Crystal; Case; Method; Remark; Integrated IR absorption intensity per cell, summed over both in-plane polarisations [km/mol]
α-cristobalite SiO2(101) with 4.9 single silanols per nm²; "band of the Si-O stretch of OH bonded to Si (mixed with the motion of the slab's own bonds; the higher in wavenumber of 2 such; one mode per cell) at the reacting site before the step O-HfI3* + H2O → O-HfI2(OH)* + HI (earlier: HfI4 binds at O-H and loses I as HI), 1.6 nm² cell"; PBEsol; "not checked against measurements; rough, from few k-points"; 160